DFT results

Calculations on an O atom (bonded to 1 In, 1 Ga and 2 Zn; 3.12 Å from the defect) at interstitial H (charge -1; as H on metal; nearest metals Zn at 1.6 Å, Zn at 1.8 Å, In at 2.7 Å, In at 2.7 Å and Zn at 3.2 Å) in glassy InGaZnO4 with r2SCAN (remark: not checked against measurements; a learned potential made the glass; usually not the lowest form at this charge; includes a lasting rearrangement of the glass; without the cell's charged background, about 0.2 eV higher per unit of positive charge; with the core hole its sign may differ) yield an initial-state O 1s binding-energy shift (relative to its element's mean in the defect-free film) of -0.01 eV and an initial-state O 1s binding-energy shift (relative to the same atom without the defect) of -0.04 eV.